Simulation summary

Formula, System, Functional, Remark, Bond-averaged O-Ru ICOHP for added O atoms with Ru coordination number 3 [eV], ICOBI-derived mean bond order of O–Ru bonds formed by added O having 3 Ru in the first coordination shell
"initially bare Ru(10-10), after adsorbing 2.2 O per nm²", 0.92 nm² cell, r2SCAN+rVV10, from a provisional projection; r2SCAN+rVV10's magnetism here may be an artefact, -3.33, 0.47